DFT results

Formula  Case  Theory  Remark  Result
a free-standing (100) film of 6 cation layers cut from polar orthorhombic (Pca21) HfO2  polar axis c, with 1 × (3 O replaced by 2 N) on each face per 25 Å² cell  HSE06 on r2SCAN+rVV10 geometries  not checked against measurements; the k-mesh can miss a band edge  energy from the valence band maximum to the vacuum level (average of both surfaces) 6.81 eV; average electron affinity (EA) of the top and bottom surfaces 2.64 eV; computed energy band gap (counting any surface states) 4.2 eV
a free-standing (001) film of 4 cation layers cut from antipolar orthorhombic (Pbca) ZrO2  indexed on a 10.1 × 5.3 × 5.1 Å cell, bare  one-shot HSE06 on r2SCAN+rVV10 orbitals and geometries  this method missed its lab check; it may have no barrier to the lower form; only metastable; the k-mesh can miss a band edge  ionization energy (IE) from the bulk VBM to the mean vacuum level of the two faces 8.06 eV